First-principles data

At the HSE06 hybrid DFT level, the (11-20) surface of Cs2 Fe1 H6 Na1 [P-3m1] (6.2 Å film) (remark: doubtful) shows an electron affinity of 1.12 eV.
According to HISS, a neutral chlorine vacancy defect in a sheet of Ca1 Cl6 Mn1 (32-atom cell) has an electron affinity of 6.39 eV.
According to r2SCAN meta-GGA, the (010) surface of Ca2AlGeAs [P21/m] (16.9 Å film) has an electron affinity of 3.10 eV.
According to DFT (PBEsol), a neutral Te vacancy (site 1 of 3) in a sheet of WMoSeTe3 (36-atom cell) (remark: doubtful) has an electron affinity of 4.15 eV.
At the OFR2 level, a 2D slab of At2 C1 Lu2 [P-3m1] (3 layers) shows an electron affinity of 4.03 eV.
According to rVV10, a sheet of DySBr [Pmmn] (1 layer) has an electron affinity of 6.34 eV.
At the HSE03 level, the (100) surface of ordered Cd0.2Hg0.2Zn0.6Se [Imm2] (4.1 Å film) shows an electron affinity of 3.45 eV.
At the HSE06 hybrid DFT level, the (110) surface of Mg1 N2 Zr1 [I41/amd] (11.0 Å film) shows an electron affinity of 2.49 eV.
At the HSE06 hybrid DFT level, the (11-20) surface of IrF3 [R-3c] (12.4 Å film) shows an electron affinity of 5.66 eV.
According to PBEsol+D3(BJ)+SOC, a 2D slab of Br2 Se1 Sr2 [R-3m] (2 layers) has an electron affinity of 3.30 eV.
According to r2SCAN meta-GGA, the (10-10) surface of BaZrO3 [R-3c] (5.1 Å film) has an electron affinity of 1.07 eV.
At the DFT-LDA level, a 2D slab of ordered WS1.4Se0.6 (remark: doubtful) shows an electron affinity of 3.80 eV.
According to DFT-LDA, a sheet of ZrGeSeTe3 [Cmc21] (1 layer) has an electron affinity of 4.16 eV.
At the r2SCAN meta-GGA level, substitutional bismuth on the tungsten site (next to 5 S and 1 Te) in a sheet of ordered WS1.5Te0.5 (1 in 12) (remark: doubtful) shows an electron affinity of 5.37 eV.
According to r2SCAN meta-GGA, the (100) surface of Zn2CdTe3 [Cmc21] (6.6 Å film) has an electron affinity of 3.35 eV.
At the HISS level, the (100) surface of potassium tin tribromide (KSnBr3) [Cmcm] (6.4 Å film) shows an electron affinity of 2.69 eV.
According to r2SCAN meta-GGA, the (100) surface of Al1 Mg2 Na1 S4 [I-42m] (12.0 Å film) has an electron affinity of 3.54 eV.
According to r2SCAN meta-GGA, the (010) surface of ordered Ba0.2Sr0.8O [C2/m] (3.7 Å film) has an electron affinity of 0.96 eV.
According to HSE06 hybrid DFT, the (100) surface of Ba1 Mg1 S2 [Pnma] (7.1 Å film) has an electron affinity of 3.12 eV.
At the optB86b-vdW level, a 2D slab of Cu2 Mo1 Se4 [I-42m] (3 layers) shows an electron affinity of 4.45 eV.
According to DFT (PBEsol), the (100) surface of Ag1 Na2 O4 P1 [I-42m] (4.8 Å film) has an electron affinity of 2.41 eV.
At the HSE12 level, the (110) surface of ordered Cd0.5Zn0.5Te [Pmc21] (11.5 Å film) shows an electron affinity of 3.42 eV.
According to HSE06 hybrid DFT, the (110) surface of Ge5 Sn1 [Cmc21] (12.3 Å film, hydrogen-capped) has an electron affinity of 3.30 eV.
At the rMS-RPBEl level, the (100) surface of ordered In0.2Al0.8P [I-4] (8.8 Å film) shows an electron affinity of 4.89 eV.